First-principles data

Compound  Symmetry  Functional  Result
ordered Sc0.4Al0.6N  Imm2  PBEsol  G_VRH 67.31 GPa; E_VRH 178.2 GPa; Poisson's ratio (Voigt–Reuss–Hill average) 0.324; longitudinal acoustic velocity (polycrystalline average) 8.738 km s⁻¹; S-wave velocity of the polycrystalline material 4.463 km s⁻¹
LaMgNS  P4/mmm  PBEsol  G_VRH 57.03 GPa; E_VRH 143.2 GPa; elastic tensor component C11 221.0 GPa; elastic tensor component C12 80.87 GPa; elastic tensor component C13 37.01 GPa
ordered In0.75Ga0.25As0.75Sb0.25  R3m  PBEsol  G_VRH 27.19 GPa; E_VRH 69.93 GPa; elastic tensor component C11 96.21 GPa; elastic tensor component C12 37.02 GPa; elastic tensor component C13 30.13 GPa; elastic tensor component C33 103.1 GPa
ordered Rb0.5Na0.5TlBr0.5Cl1.5  Pm  PET-OMAD-S (machine-learned potential)  G_VRH 7.47 GPa; E_VRH 19.52 GPa; Poisson's ratio (Voigt–Reuss–Hill average) 0.305; longitudinal acoustic velocity (polycrystalline average) 2.396 km s⁻¹; S-wave velocity of the polycrystalline material 1.268 km s⁻¹; Debye temperature Θ_D from the average sound velocity 133.7 K
Au7Pd2  P-31m  PET-OMat-S (machine-learned potential)  G_VRH 20.95 GPa; E_VRH 59.92 GPa; elastic tensor component C11 174.7 GPa; elastic tensor component C12 126.5 GPa; elastic tensor component C13 124.7 GPa; elastic tensor component C33 187.0 GPa
BaCaZn2Ge2  Imm2  PET-OMat-S (machine-learned potential)  G_VRH 26.62 GPa; E_VRH 66.00 GPa; Γ-point frequency of the computational cell's topmost phonon branch 223.5 cm^-1; enthalpy of mixing ΔH_mix from the P63/mmc end members BaZnGe and CaZnGe 31.43 meV/atom; Poisson's ratio (Voigt–Reuss–Hill average) 0.240; longitudinal acoustic velocity (polycrystalline average) 3.986 km s⁻¹
VW3NbC5  P3m1  PET-OMat-S (machine-learned potential)  G_VRH 197.8 GPa; E_VRH 495.6 GPa; elastic tensor component C11 600.3 GPa; elastic tensor component C12 187.1 GPa; elastic tensor component C13 163.7 GPa; elastic tensor component C33 795.4 GPa
NaLiZnSe2  P3m1  MACE-MPA-0 (machine-learned potential)  G_VRH 17.44 GPa; E_VRH 44.27 GPa; elastic tensor component C11 66.24 GPa; elastic tensor component C12 23.00 GPa; elastic tensor component C13 15.36 GPa; elastic tensor component C33 51.38 GPa
BiLi2Rb  Fm-3m  PET-OMAD-S (machine-learned potential)  G_VRH 7.28 GPa; E_VRH 19.55 GPa; elastic tensor component C11 47.25 GPa; elastic tensor component C12 7.44 GPa; elastic tensor component C44 3.13 GPa; Poisson's ratio (Voigt–Reuss–Hill average) 0.343
Li2Mg2InGaO6  C2  SevenNet-l3i5 (machine-learned potential)  G_VRH 82.46 GPa; E_VRH 205.1 GPa; Γ-point frequency of the computational cell's topmost phonon branch 577.8 cm^-1; enthalpy of mixing ΔH_mix from the Imm2 end members LiMgInO3 and LiMgGaO3 6.818 meV/atom; Poisson's ratio (Voigt–Reuss–Hill average) 0.244; longitudinal acoustic velocity (polycrystalline average) 7.115 km s⁻¹
Al2GaPAs2  Immm  PET-OMat-S (machine-learned potential)  G_VRH 35.76 GPa; E_VRH 93.37 GPa; Poisson's ratio (Voigt–Reuss–Hill average) 0.305; longitudinal acoustic velocity (polycrystalline average) 5.250 km s⁻¹; S-wave velocity of the polycrystalline material 2.779 km s⁻¹; Debye temperature Θ_D from the average sound velocity 351.6 K
ordered Zn0.2Hg0.8Se  I-4  PBEsol  G_VRH 16.54 GPa; E_VRH 45.00 GPa; elastic tensor component C11 71.30 GPa; elastic tensor component C12 42.10 GPa; elastic tensor component C13 47.79 GPa; elastic tensor component C33 66.35 GPa